formula & system & method & remark & stable charge with the Fermi level at the VBM of amorphous InGaZnO4 [e] & stable charge with the Fermi level at the CBM of amorphous InGaZnO4 [e] \\
\hline
oxygen vacancy near the a-SiO$_{2}$/a-InGaZnO$_{4}$ interface (model 2) & 1.2 Å into the amorphous InGaZnO4 from interface 1, at a site bonded to 1 In + 2 Zn & TASK & one site in one model; shallow levels aren't counted; the defect moves or rebonds away from this site; a nearby site is lower; a lower structure may be missing & 2 & 0.00 \\